Simulation summary

an O vacancy near the interface of amorphous La2O3 on amorphous SiO2, 1.8 Å into the amorphous La2O3 from interface 1 by DFT-HSE06 (remark: one site in one model; a metastable level; the glass itself may hold the carrier; the defect moves or rebonds away from this site; a nearby site is lower; a lower state of another sort isn't counted; a lower structure may be missing; this method missed its lab check) -> transition level above valence band of amorphous La2O3 (+2/+1) 4.52 eV
interstitial H near the interface of amorphous La2O3 on amorphous HfO2, 0.7 Å into the amorphous La2O3 from interface 1, bonded to 1 O at charge +1, bonded to 1 Hf + 2 La at charge -1 by DFT-r2SCAN (remark: one site in one model; one charge is only metastable; its depth differs with its charge; the same calculation in HSE06 missed its lab check) -> transition level above valence band of amorphous La2O3 (+1/0) 3.78 eV